DFT results

Q: What does DFT-r2SCAN give for an O atom (bonded to 2 In and 2 Zn; 3.95 Å from the defect) at interstitial H (charge +1; as a hydroxyl; nearest metals In at 2.6 Å, In at 2.7 Å, Ga at 2.9 Å, In at 3.0 Å and Ga at 3.1 Å) in amorphous indium gallium zinc oxide with an atomic ratio of In:Ga:Zn = 3:1:2 (remark: such values missed their lab check; a learned potential made the glass)?
A: The quadrupole coupling C_Q of ¹⁷O is -2.84 MHz and the field-gradient asymmetry η is 0.60.